Task: estimate the r²SCAN result for an ultrathin sheet of TaVMoO$_{8}$ (remark: doubtful).
Answer: average nearest-neighbor distance for vanadium atoms 1.563 Å